First-principles data

Interstitial Pt in 4H-SiC (space group P63mc) (4H polytype, charge +1, spin 1/2, about C1 symmetry, nucleus: C with 4 Si at 1.88 to 1.90 Å, 2.99 Å from the atom with the most spin) was studied in r2SCAN on HSE06 geometries, where its net spin on the atom (in its Voronoi cell) equals 0.036 electrons. Within PBEsol on HSE06 geometries, the tungsten–magnesium complex (WHf–MgHf) in baddeleyite-type HfO2 (charge +1, spin 1/2, about C1 symmetry, nucleus: Hf with 7 O at 2.03 to 2.21 Å, 2.17 Å from the atom with the most spin) (remark: this charge is never the stable one) is found to have a net spin on the atom (in its Voronoi cell) of -0.011 electrons. The cobalt–zinc complex (Co_i–Zn_Si) in c-Si (charge -1, spin 1, about C3v symmetry, nucleus: Si with 4 Si at 2.35 to 2.36 Å, 4.6 Å from the atom with the most spin, mean of 3 alike) was studied in r2SCAN on HSE06 geometries, where its net spin on the atom (in its Voronoi cell) equals 0.008 electrons. The zirconium–boron complex (ZrSi–BSi) in quartz (SiO2) (space group P3221, No. 154) (charge 0, spin 1/2, about C1 symmetry, nucleus: Si with 4 O at 1.60 to 1.62 Å, 3.32 Å from the atom with the most spin) was studied in r2SCAN on HSE06 geometries, where its net spin on the atom (in its Voronoi cell) equals 0.000 electrons. Within HSE06, tantalum replacing hafnium (TaHf) in ZrHfO4 (space group Pc, No. 7) (polar orthorhombic phase, Hf and Zr in alternate (001) planes, charge 0, spin 1/2, about C1 symmetry, nucleus: Zr with 7 O at 2.04 to 2.26 Å, 3.92 Å from the atom with the most spin) is found to have a net spin on the atom (in its Voronoi cell) of 0.009 electrons, a net s spin on the atom (in its PAW sphere) of 0.002 electrons and a net d spin on the atom (in its PAW sphere) of 0.007 electrons.